First-principles data

* Mg2CdZnSe4 in P3m1, (11-20) surface, 6.3 Å film: DFT-PBEsol valence band maximum below the vacuum level 5.90 eV
* trigonal GeBi₄Te₇ in P-3m1, P incorporated on the Bi sublattice (site 2 of 2), 1 in 12: DFT-HSE06 calculated widest band gap in the vicinity of the Fermi level 0.879 eV, calculated electronic gap between occupied and empty levels 0.879 eV; vs experiment: undoped GeBi4Te7 (P-3m1): band gap = 0.21 eV (electrical resistivity)
* Sn2NiF6 in P-3, sheet, 1 layer: LDA+U hole eff. mass (directional harmonic avg.) 7.569 mₑ, maximum local spin moment 1.759 Bohr magnetons
* Sb4S3Te3 in P2/m: MACE-MPA-0+D3(BJ) (machine-learned potential) (remark: without LO-TO splitting) top zone-centre optical mode 236 1/cm